Computed values

r2SCAN meta-GGA gives V8Cd5Li4O27 in #143 a density of 4.97 g/cm^3, an energy relative to the most stable decomposition products of 147 meV atom⁻¹ and a cohesive energy of 5.02 eV atom⁻¹.